Computed values

Task: estimate the MACE-MPA-0 (machine-learned potential) result for KScIn₂Br₆ (potassium scandium indium bromide) in No. 146 (R3 ordered phase, 60% dissimilar pairs) (remark: doubtful: a label or description may not fit the structure that was computed).
Answer: energy relative to the R3 order with 100% unlike pairs -0.714 meV/atom

Q: What does PET-MAD-S 1.6 (machine-learned potential) give for KYIn2Cl6 in R3 (R3 order with 70% unlike pairs) (remark: doubtful: it relaxed to a cell whose proportions differ from the given one's by over 8%)?
A: The energy relative to the R3 order with 100% unlike pairs is -0.834 meV/atom.

Task: estimate the SevenNet-l3i5 (machine-learned potential) result for Al₂PbZrO₆ (aluminum lead zirconium oxide) in No. 146 (R3 ordered phase, 23% dissimilar pairs).
Answer: energy relative to the R3 order with 100% unlike pairs 52.47 meV/atom

Task: estimate the HSE06 result for NaLiTa₂O₆ (sodium lithium tantalum oxide) in No. 146 (R3 ordered phase, 46% dissimilar pairs) (remark: doubtful: two programs disagree under PBEsol).
Answer: energy relative to the R3 order with 100% unlike pairs 18.88 meV/atom